Calculations on AuCuGa2O4 (P-6m2, no. 187) with HSE06 yield a unit-cell parameter a of 2.998 Å, a c-axis lattice parameter of 11.84 Å, a ρ_calc of 8.361 g/cm3, an average nearest-neighbor distance of 1.951 Å, a minimum first-shell distance around O of 1.853 Å and a longest center-to-vertex distance in the O coordination polyhedron of 2.080 Å.